Computed values

Q: What does DFT-PBEsol give for silicon?
A: The energy referenced to the white-tin (A5) structure is -186.5 meV/atom.

Task: estimate the optB88-vdW result for bct tin (No. 139) (starting from the Immm structure) (remark: doubtful: it includes the strain energy of another functional's geometry).
Answer: energy referenced to the white-tin (A5) structure 37.65 meV/atom